First-principles data

Crystal  Symmetry  Case  lab value  Method  Remark  Result
Ba-Cu-Zn compound BaCuZn$_{2}$  R$\bar{3}$m  (11$\bar{2}$0) facet, 6.4 Å film  -  r²SCAN  -  mean nearest-neighbour distance 2.674 angstrom; film thickness (nucleus to nucleus) 5.026 angstrom; smallest interatomic separation 2.432 angstrom
PtTeS$_{4}$  P$\bar{1}$  -  -  r2SCAN+rVV10  -  volume per atom 21.8 Å³/atom
Sc-Rh-Ga compound Sc$_{3}$Rh$_{4}$Ga  R$\bar{3}$m  neutral antisite Ga on the Sc sublattice (Ga$_{\mathrm{Sc}}$) (14-fold site), 32-atom cell  -  HSE  -  DOS within ~0.4 eV of E$_{F}$ 0.235 states/eV per atom
chalcopyrite CdSnSb$_{2}$ (110)  -  18.4 Å film  -  HISS+SOC  -  calculated band-gap energy 0.59 eV
C14 Laves phase UNi$_{2}$  -  U-site La (La$_{\mathrm{U}}$), 1 in 12  -  GGA-PBEsol  -  lattice constant a 4.857 angstrom; c-axis lattice parameter 8.173 angstrom; avg. dopant–NN distance (16 neighbors) 2.962 angstrom; change in cell volume per atom 1.251 %
Heusler ZrNi$_{2}$Ga (110)  -  4.3 Å film  bulk ZrNi2Ga (L2_1 Heusler, Fm-3m): band gap 0 eV (a metal, no gap)  HSE  -  calculated band-gap energy 0.00 eV
Chevrel-phase Mo$_{6}$BiSe$_{8}$  -  Se-site Br (Br$_{\mathrm{Se}}$) (4-fold site), 1 in 16  -  OFR2  doubtful: it includes the strain energy of another functional's geometry  substitution energy 0.05 eV
Sr4SiGeF16  C2/m  -  -  PET-MAD-S 1.6 (machine-learned potential)  -  formation energy from the elements -3.75 eV per atom
Sr-Pd-Bi compound Sr$_{2}$Pd$_{2}$Bi$_{3}$  -  thin film exposing the (100) face, about 11 Å thick (on the ordered crystal's own axes), with P for the outermost Bi  -  GGA-PBEsol  -  workfunction 3.02 eV
WN  Pm-3m  neutral W vacancy, 48-atom cell, N-rich  -  r²SCAN  -  formation energy 3.36 eV
Ti4MoC4N  R-3m  Ru substituting for Mo, 1 in 4  -  GGA-PBEsol  -  DOS within ~0.4 eV of E$_{F}$ 0.306 states/eV per atom
Sc$_{3}$In$_{3}$Sb$_{2}$Te$_{4}$  P$\bar{1}$  -  -  SevenNet-l3i5 (machine-learned potential)  -  compression modulus 33 GPa
BiLi2RbCl6  No. 148  Pb atom occupying a Bi lattice site (PbBi), 1 out of 4  -  r²SCAN  -  substitution energy 0.85 eV
Ta4Mo3  C2/m  (100) surface, 10.1 Å film  -  vdW-DF3-opt1  doubtful: it includes the strain energy of another functional's geometry  surface formation energy 3.18 J/m^2
magnesium bismuth nitride Mg$_{4}$Bi$_{2}$N  I4/mmm  (100) facet, 8.7 Å film  -  r²SCAN  -  workfunction 4.22 eV
Cu2ZnSiS2Te2  Fmm2  -  -  N12  -  electron effective mass m* 0.31 m_0